## P42/nmc tetragonal Hf0.5Zr0.5O2 containing 12.5% scandium and 6.25% molybdenum on the metal sites, fully relaxed Hf13Zr13Sc4Mo2O64 supercell, one special quasi-random structure
r2SCAN+rVV10 results
mean Bader charge of Sc: 2.14 e
mean Bader charge of Hf: 2.73 e
mean Bader charge of Zr: 2.70 e
mean Bader charge of Mo: 2.84 e
mean Bader charge of O: -1.33 e

## polar o-HfO2 with 6.25% of the cations replaced by Sc and 1.56% of the O sites left vacant as compensation, lattice-matched to the polar phase's (001) plane under -1% biaxial strain, own minimum-energy orientation, cation disorder from a single Hf30Sc2O63 SQS
r2SCAN+rVV10 results
mean Bader charge of Sc: 2.11 e
mean Bader charge of Hf: 2.73 e
mean Bader charge of O: -1.36 e